{"compound": "Zr₂FeCu", "space_group": "P4/mmm", "method": "r2SCAN with spin–orbit coupling", "magneto-crystalline anisotropy energy density K_MCA [MJ/m³]": -0.17, "magneto-crystalline anisotropy energy E_MCA [meV per magnetic atom]": -0.074}